We ran rev-vdW-DF2 on the reaction Zr(CH3O)(MeCp)2* → Zr(MeCp)2* + CH3O* on Al-terminated D023-ZrAl3(110) (remark: the barrier may be far too high, as the path may not begin at the reactant's lowest pose) and found that its Zr-O bond length in the transition state (breaking bond) is 3.46 Å, its ν$_{imag}$ of the transition state (magnitude, slab frozen) is 64 cm⁻¹, its transition-state net Bader charge of the adsorbate is -0.96 e and its ZPE correction to the forward barrier is -0.11 eV.